## Ta3Nb2Ag (P4/mmm)
HSE06 results
volume: 18.0 Å^3/atom